First-principles data

[DFT (r2SCAN)] amorphous InGaZnO4 of low density (5.53 g/cm³), In atom (neighbours O at 2.09, 2.09, 2.12, 2.13 and 2.30 Å; nearest metal Zn at 3.06 Å; 4.6 Å from the defect) at an O vacancy (charge +1; the missing O was bonded to 2 In, 1 Ga and 1 Zn; nearest metals Zn at 1.7 Å, Ga at 1.9 Å, In at 2.3 Å, In at 2.7 Å and Zn at 3.8 Å) (remark: a learned potential made the glass; this form is never the stable one in HSE06): site-projected s spin magnetisation (PAW sphere) = 0.002 electrons, on-site p spin magnetisation within the PAW radius = 0.000 electrons, atomic d spin population ρd within the PAW radius = 0.000 electrons